DFT results

DFT-HSE06 predicts that Cu₂HgSe₂SiTe₂ [Fmm2, #42] has a computed bandgap of 0.72 eV.